Calculated properties

Compound; Space group; System; Functional; Remark; Result
LiNdSb2; P4/nmm; -; DFT-r2SCAN; -; "density 6.35 g/cm³; energy above competing phases -17 meV/atom; states at Fermi level 0.23 per eV per atom"
BaMg2P2; P-3m1; -; Boltzmann equation in r2SCAN; -; "share of the lattice thermal conductivity that is tunnelling between modes at 300 K by the Boltzmann equation in r2SCAN 1.00 %; ratio of the best direction's lattice thermal conductivity to the worst's at 300 K by the Boltzmann equation in r2SCAN 1.37; lattice thermal conductivity in its worst direction at 300 K by the Boltzmann equation in r2SCAN 5.19 W/(m K); mean width of the phonons, as a share of their frequency, at 300 K by the Boltzmann equation in r2SCAN 1.20 %; mean lattice thermal conductivity at 300 K by the Boltzmann equation in r2SCAN 6.47 W/(m K)"
BaLaGa3O7; Cmm2; -; DFT-r2SCAN; -; "density 5.49 g/cm³; energy above competing phases -7 meV/atom; cohesive energy 5.54 eV/atom"
HgCl2(610) slab; Pnma; -; r2SCAN+rVV10; -; surface energy 0.2 J/m2
Ti2Mo2C3; C2/m; -; DFT-r2SCAN; -; net moment 0.0 μB/atom
MnP-type PtGe; Pnma; -; r2SCAN+rVV10; -; net moment 0.0 μB/atom
Tb2CI2; P-3m1; -; DFT-HSE06; 4f levels left out; computed least direct gap 1.41 eV
Hf3GaC(001) slab; Cmcm; -; DFT-r2SCAN; -; surface energy 2.2 J/m2
Mo12NiSi3; Pmmm; -; r2SCAN+rVV10, from the optical spectrum; -; plasma energy of the free electrons 3.76 eV
Ta5W4; I4/mmm; -; r2SCAN+rVV10; -; "density 17.97 g/cm³; energy above competing phases 7 meV/atom; cohesive energy 8.46 eV/atom; states at Fermi level 0.77 per eV per atom"
Mg2InN; P63/mmc; -; DFT-HSE06; -; "density 4.31 g/cm³; energy above competing phases 51 meV/atom"
MnNi7; Fm-3m; -; DFT-r2SCAN; -; volume 11 Å³/atom
half-Heusler ThPtSn; -; temperature: 600, carriers: holes, doping: 19; DFT-r2SCAN; -; "mobility of holes at 600 K by AMSET along the second-best axis 149 cm²/(V s); share of polar phonons in the pure crystal's scattering of holes at 600 K 84 %; rate at which polar phonons scatter holes in the pure crystal at 600 K 18.2 per ps; mobility with 10¹⁹ holes per cm³ at 600 K by AMSET 116 cm²/(V s); conductivity with 10¹⁹ holes per cm³ at 600 K by AMSET 186 S/cm; peak power factor with holes at 600 K by AMSET along the best axis 156.1 μW/(cm K²)"
Ta4GeB(001) slab; P4/mcc; -; DFT-r2SCAN; -; work function 4.8 eV
Zr2Hg; I4/mmm; -; DFT-r2SCAN; -; energy of formation -0.2 eV/atom
TiTaSe; P4/nmm; -; DFT-r2SCAN; -; net moment 0.0 μB/atom
SrZnGa; P63/mmc; -; DFT-r2SCAN; the magnetic order is undecided; net moment 0.1 μB/atom
CdAu2GeS4; Pna21; -; DFT-r2SCAN; -; volume 24 Å³/atom
Mn4Al11; P-1; (103) surface; DFT-r2SCAN; -; work function 4.2 eV
MnInAlS4; Pnma; -; DFT-r2SCAN; -; "largest atomic moment 4.34 μB; magnetisation 0.00 T; lead of parallel spins over the best other order -13 meV per magnetic atom"
K2Se2O7; C2/c; -; HSE06+D3; -; energy of formation -1.2 eV/atom
Sc2BiSe; R-3m; -; DFT-r2SCAN; -; "root-mean-square Fermi velocity 4.78 10⁵ m/s; plasma frequency along a 3.97 eV; plasma frequency along b 3.97 eV; plasma frequency along c 2.89 eV"
AlOF; Pnma; -; r2SCAN+rVV10; -; energy of formation -3.5 eV/atom
NpCuPO; P4/nmm; -; DFT-r2SCAN; -; energy of formation -1.9 eV/atom